Simulation summary

r2SCAN run on ordered CdSe0.75S0.25 (#215) finished: calculated largest energy gap near the Fermi level = 1.119 eV, calculated energy gap between occupied and unoccupied states = 1.119 eV
PBE run on WGeSi, (100) slab, thickness t ≈ 8 Å finished: cell parameter a = 3.287 angstrom, b lattice parameter = 8.083 angstrom, average nearest-neighbour interatomic distance = 2.599 angstrom, vertical height h between the lowest and highest atoms = 6.782 angstrom
PET-OMat-S (machine-learned potential) run on ThCr2Si2-type ScCo2Si2 finished: formation enthalpy = -0.79 eV/atom
r2SCAN run on Pb2Sn4Se3Te3 (P2/m), (110) surface, 11.3 Å film finished: CBM depth below vacuum = 4.24 eV
PBE run on TiNiCuZn (#99), (1 1 0) slab, slab thickness = 8.6 Å finished: work function Φ = 4.21 eV
PBE run on bct In, (1 0 1) slab, slab thickness = 13.8 Å finished: average nearest-neighbour interatomic distance = 3.343 angstrom, film thickness measured between the outermost atomic centers = 11.03 angstrom
PBEsol run on MnFePdNi (P4mm), (110) surface, 5.7 Å film finished: average nearest-neighbour interatomic distance = 2.460 angstrom, film thickness measured between the outermost atomic centers = 4.165 angstrom, shortest interatomic distance = 2.373 angstrom
PBEsol run on CaBrCl (#10) (remark: doubtful: the cell's symmetry or starting geometry may have kept it from a lower structure) finished: volume per atom = 30.2 Å3/atom